At the ωB97M-V/SMD//B3LYP-D4 level, HF2⁻-induced splitting of the Si–O bond in the borosilicate glass model SiF3-OB(OH)2 under aqueous conditions (3 additional explicit water molecules, 1 M etchant, associative mechanism) (remark: this method missed its lab check) shows a Gibbs energy of the second intermediate relative to the separated reactants (adduct, 25 °C) of -31.7 kJ/mol.